ordered GaAs$_{0.5}$Sb$_{0.5}$ (P3m1) | HSE06 hybrid DFT | computed band gap: 0.20 eV [expt.: GaAs0.5Sb0.5 (alloy, F-43m): band gap 0.81 eV]